Calculated properties

According to r²SCAN, tetragonal BaRhIn6 (space group P4/mmm) has a volume per atom of 26.2 Å^3/atom.
At the HSE level, CaNbF6 (space group R-3m) shows a calculated smallest direct band-gap energy Eg,dir of 2.36 eV.
At the HSE level, cubic RuSn (space group P2_13) shows a calculated smallest direct band-gap energy Eg,dir of 0.54 eV and a calculated E_gap with SO coupling of 0.34 eV.
At the r²SCAN level, hexagonal Ti24Al6BC18 (space group P-62m) (NSP calculation) shows a crystallographic density Dx of 4.38 g/cm^3, a cohesive energy (E_coh) of 6.52 eV atom⁻¹ and a density of states at the Fermi level of 0.267 per eV per atom.
According to r²SCAN, orthorhombic Sc4ZnGa3 (space group Amm2) (remark: the magnetic order is undecided) has a magnetic moment of 0.17 μ_B/atom.
According to r2SCAN+rVV10, the (101) surface of orthorhombic Ba3Pd2Cu (space group Pnma) has a work function φ of 2.41 eV.
At the r2SCAN+U level, triclinic Mn23SnF48 (space group P1) shows a ΔHf of -2.92 eV atom⁻¹.
At the vdW-DF3-opt2 level, CdI2-type hafnium diselenide shows a calculated E_gap of 0.30 eV. Experimentally, it has a band gap of 1.13 eV.
According to r²SCAN, tetragonal SrCu2Sb2 (space group P4/nmm) has a lowest E_f (antisite pair) of 1.68 eV.
According to G0W0 with spin-orbit coupling, Ba4Hf3S10 (space group I4/mmm) has a calculated E_gap of 1.77 eV.
At the HSE06 with spin-orbit coupling where it matters, over all directions level, Ag2CrO4 (space group Pnma) shows a CBM effective mass of 4.45 m₀.
At the HSE level, Sb2TeS2 (space group R-3m) shows a calculated smallest direct band-gap energy Eg,dir of 1.21 eV and a calculated E_gap with SO coupling of 1.03 eV.
According to r²SCAN, the (110) surface of body-centered cubic tantalum has an adsorption energy E_ads of H at the r2SCAN level of -1.09 eV, a r2SCAN-calculated adsorption energy E_ads for OH of -2.193 eV and a r²SCAN adsorption energy difference ΔE_H − ΔE_OH of 1.10 eV.
At the r²SCAN level, HfPt3 (space group Pmmn) shows a compression modulus of 242 GPa.
At the r2SCAN+rVV10 level, the (100) surface of NaCl-type barium polonide shows a γ_surf of 0.36 J/m^2.
At the r²SCAN level, Ca2CoOsSi2 (space group P-4m2) shows a calculated E_gap of 0.00 eV.